{"compound": "clean Ru(0001) surface", "system": "surface Ru atom (bonded to 9 Ru, and to 2 Si of the adsorbate; 0.1 Å above the adsorbate-free surface's top heavy atom) beside reacted Si2H6 (split into H2Si2 (on Ru) and 4 × H (on Ru)), coverage = 0.99/nm2", "method": "r2SCAN+rVV10", "remark": "other products may be lower", "shortest Ru–Ru bond length [Å]": 2.63, "length of the longest ruthenium–ruthenium bond [Å]": 2.81, "distance from Ru to the nearest Si atom of the adsorbate [Å]": 2.34, "largest Ru(surface)–Si(adsorbate) bond distance [Å]": 2.36}